Within PBEsol, the point defect Au_Ge (site 1 of 2) in Ge-III (1 in 48) is found to have a ΔE_sub of 1.03 eV.
Within r2SCAN+D3(BJ), the point defect Se_O (6-fold site) in hexagonal La2O3 (1 in 18) is found to have a ΔE_sub of 2.82 eV.
Within HSE06, Mo substituting for Zr (site 1 of 4) in Zr5Ti3N8 (Cmm2) (1 in 10) is found to have a ΔE_sub of 2.94 eV.
Within HSE06, the point defect Na_Li in Nb3LiO8 (Cm) (1 in 4) (remark: doubtful: it includes the strain energy of another functional's geometry) is found to have a ΔE_sub of 0.61 eV.
The point defect Ta_V in VSe (Cmcm) (1 in 16) was studied in HSE06 (remark: doubtful: it includes the strain energy of another functional's geometry), where its ΔE_sub equals 2.78 eV.
Within r2SCAN, the point defect Sn_V in V2NAs (P63/mmc) (1 in 16) is found to have a ΔE_sub of 5.65 eV.
The point defect Sb_Te (site 2 of 3) in ZnCd2Mg3Te6 (P-4m2) (1 in 24) was studied in PBEsol, where its ΔE_sub equals 1.88 eV.
Within PBEsol, the point defect Bi_Si (site 1 of 2) in CsSiTe3 (Cc) (1 in 8) is found to have a ΔE_sub of 0.95 eV.